Computed values

trigonal H<sub>2</sub>P<sub>2</sub>ZrO<sub>6</sub> (P-3m1, trigonal), 2D slab, N = 2 layers by r2SCAN → ionisation energy 6.9 eV
rhombohedral CrSiTe<sub>3</sub> (R-3, rhombohedral), 2D slab, N = 2 layers by HSE06 → ionisation energy 5.3 eV
(11-20)-oriented trigonal Mg<sub>3</sub>HgS<sub>2</sub>Se<sub>2</sub> surface (P3m1, trigonal), 4.1 Å thick layer by LDA → ionisation energy 6.0 eV
(110)-oriented orthorhombic SnSSe surface (Imma, orthorhombic), 8.0 Å thick layer by PBEsol → ionisation energy 5.8 eV
NaSrP (P-62m), (10-10) surface, 13.3 Å film by PBEsol → ionisation energy 2.7 eV
(100)-oriented orthorhombic AlGaN<sub>2</sub> surface (Pmn2<sub>1</sub>, orthorhombic), 7.9 Å thick layer by PBE → ionisation energy 5.7 eV
(100)-oriented orthorhombic ZrHfO<sub>4</sub> surface (Cmmm, orthorhombic), 6.8 Å thick layer by PBE → ionisation energy 7.4 eV
(11-20)-oriented rhombohedral KNO<sub>3</sub> surface (R3m, rhombohedral), 11.0 Å thick layer by revTPSS → ionisation energy 6.1 eV
(110)-oriented tetragonal ZnBeSe<sub>2</sub> surface (I-42d, tetragonal), 7.8 Å thick layer by PBE → ionisation energy 5.9 eV
PbSnSe2 (R-3m), (11-20) surface, 8.7 Å film by r2SCAN → ionisation energy 4.7 eV
(111)-oriented cubic Cs<sub>2</sub>SeBr<sub>6</sub> surface (Fm-3m, cubic), 6.2 Å thick layer by LDA → ionisation energy 6.4 eV
(010)-oriented monoclinic NbTaLi<sub>2</sub>N<sub>4</sub> surface (C2/m, monoclinic), 7.6 Å thick layer by PBE0@PBE → ionisation energy 5.3 eV
(010)-oriented orthorhombic PbCa<sub>2</sub>O<sub>4</sub> surface (Pbam, orthorhombic), 9.9 Å thick layer by PBE+D3 → ionisation energy 5.0 eV
(11-20)-oriented hexagonal AgLaO<sub>2</sub> surface (P6<sub>3</sub>/mmc, hexagonal), 3.8 Å thick layer by PBE+D3(BJ) → ionisation energy 4.5 eV
monoclinic WCu<sub>2</sub>S<sub>2</sub>Se<sub>2</sub> (P2, monoclinic), 2D slab, 1 monolayer by PBE+D3(BJ) → ionisation energy 5.4 eV
(0001)-oriented rhombohedral In<sub>2</sub>O<sub>3</sub> surface, 9.8 Å thick layer by r2SCAN+rVV10 → ionisation energy 6.7 eV [observed: In2O3 (Ia-3): ionisation energy 8.15 eV]